DFT results

ωB97M-V with measured sublimation enthalpies run on the reaction Cu(acac)2(g) + SiH(CH3)3(g) → Cu(s) + Si(CH3)3(OC(CH3)(CHC(CH3)(O)))(g) + Hacac(g), Hacac: acetylacetone (enol), acac: acetylacetonate (remark: this method missed its lab check) finished: change in enthalpy on reaction, ΔH, at 298 K = -1.34 eV
ωB97M(2) with measured sublimation enthalpies run on the reaction MoO2(acac)2(g) + 1/2 CH3OH(g) → Mo(s) + 13/2 CO(g) + 4 CH4(g), acac: acetylacetonate (remark: the same calculation in ωB97M-V missed its lab check) finished: change in enthalpy on reaction, ΔH, at 298 K = 3.48 eV